compound; space group; case; method; compression modulus [GPa]; experimental value
Pd2GeSi; P21; -; PET-OMat-S (machine-learned potential); 111; -
TaInO2; #187; -; DFT-PBE; 97; -
ordered Zn0.5Hg0.5S0.5Te0.5; #156; -; Stillinger-Weber (force field); 65; -
HfSe2 (hafnium diselenide); #186; -; PBE+D3(BJ); 36; -
ordered CoGe0.125Si0.875; #146; -; MACE-MPA-0 (machine-learned potential); 245; -
ordered PbGe0.5Sn0.5; #160; -; PET-MAD-S 1.6 (machine-learned potential); 41; -
InBr (indium(I) bromide); #63; -; DFT (LDA); 27; -
Se (selenium); #221; started as R-3m; PBE+D3(BJ); 79; Se (phase not stated): bulk modulus = 9.1 GPa (298 K, isothermal)